First-principles data

Ge monovacancy near the interface between GeO<sub>2</sub> and Ge(001), 3.5 Å into the Ge from interface 1, Ge coordination 4 / HSE06 hybrid DFT (remark: one site in one model; one charge is only metastable; this method missed its lab check) / energy level above the valence band of germanium for a vertical change of charge state from -4 to -3: 0.94 eV / E(q = -3, geometry of q = -4) − E(q = -3, relaxed geometry): 0.07 eV / mass-weighted atomic displacement on charge capture or emission, ΔQ (-3/-4): 2.7 amu^½ Å